Calculated properties

HSE06+D3(BJ) gives C7H11NO5 (P-1) (-2% uniaxial strain along [010]) (remark: doubtful: the cell may not be fully relaxed) an energy difference ΔE with respect to the unstrained lattice of 0.097 meV atom⁻¹.
MACE-MPA-0 (machine-learned potential) predicts that Sr6In2O (Fm-3m) (+1% uniaxial strain along [111]) has an energy difference ΔE with respect to the unstrained lattice of 0.519 meV atom⁻¹ and a uniaxial stress (tension positive) of 0.489 GPa.
MACE-MPA-0 (machine-learned potential) gives Cu2CdSnTe4 (I-42m) (-2.4% biaxial strain in the (110) plane) an energy difference ΔE with respect to the unstrained lattice of 8.194 meV atom⁻¹ and an avg. in-plane stress (+ = tension) of -1.754 GPa.
PET-OMat-S (machine-learned potential) predicts that MnAl3 (P42/mnm) (+1.6% biaxial strain in the (001) plane, other dimensions held) has an energy difference ΔE with respect to the unstrained lattice of 5.593 meV atom⁻¹ and an avg. in-plane stress (+ = tension) of 3.346 GPa.
r²SCAN gives Rh5Cu2 (Immm) (+2.4% uniaxial strain along [001]) an energy difference ΔE with respect to the unstrained lattice of 5.684 meV atom⁻¹ and a uniaxial stress (tension positive) of 5.661 GPa.
PET-OMat-S (machine-learned potential) predicts that MnFe7 (I4/mmm) (+3.6% shear strain between [100] and [001]) has an energy difference ΔE with respect to the unstrained lattice of 4.926 meV atom⁻¹ and a shearing stress (τ) of 3.843 GPa.
r²SCAN gives CrSi (P21/c) (-3% uniaxial strain along [100], other dimensions held) (remark: doubtful) an energy difference ΔE with respect to the unstrained lattice of 16.23 meV atom⁻¹.
rigid-ion Morse (force field) predicts that rutile GeO2 (P42/mnm) (+0.5% uniaxial strain along [100]) has an energy difference ΔE with respect to the unstrained lattice of 0.244 meV atom⁻¹ and a uniaxial stress (tension positive) of 1.659 GPa.
PET-MAD-S 1.6 (machine-learned potential) predicts that ordered Ga0.2Al0.8P0.8As0.2 (R3m) (+2.4% shear strain between [0001] and [11-20]) has an energy difference ΔE with respect to the unstrained lattice of 1.471 meV atom⁻¹ and a shearing stress (τ) of 0.959 GPa.
rigid-ion Morse (force field) gives Mg2TiO4 (Imma) (-1.6% biaxial strain in the (010) plane) an energy difference ΔE with respect to the unstrained lattice of 4.893 meV atom⁻¹ and an avg. in-plane stress (+ = tension) of -4.540 GPa.
MACE-MPA-0 (machine-learned potential) predicts that CoGaGe (Pnma) (-2.25% biaxial strain in the (001) plane) has an energy difference ΔE with respect to the unstrained lattice of 8.857 meV atom⁻¹ and an avg. in-plane stress (+ = tension) of -4.401 GPa.
MEAM (force field) gives rock-salt NbC (+1.12% shear strain between [110] and [001]) an energy difference ΔE with respect to the unstrained lattice of 0.803 meV atom⁻¹ and a shearing stress (τ) of 1.938 GPa.
MACE-MPA-0 (machine-learned potential) predicts that RuNi5 (Amm2) (+2.4% biaxial strain in the (010) plane) has an energy difference ΔE with respect to the unstrained lattice of 14.84 meV atom⁻¹ and an avg. in-plane stress (+ = tension) of 8.436 GPa.
PBEsol predicts that TiHf2NbO8 (Cm) (+1.2% uniaxial strain along [001]) has an energy difference ΔE with respect to the unstrained lattice of 1.183 meV atom⁻¹ and a uniaxial stress (tension positive) of 2.728 GPa.
r²SCAN gives SnTaO3 (C2) (-0.8% biaxial strain in the (100) plane) an energy difference ΔE with respect to the unstrained lattice of 1.059 meV atom⁻¹ and an avg. in-plane stress (+ = tension) of -1.050 GPa.
r²SCAN+rVV10+SOC gives ordered PbSnSe0.5S1.5 (Cmmm) (-0.5% uniaxial strain along [001]) an energy difference ΔE with respect to the unstrained lattice of 0.118 meV atom⁻¹ and a uniaxial stress (tension positive) of -0.310 GPa.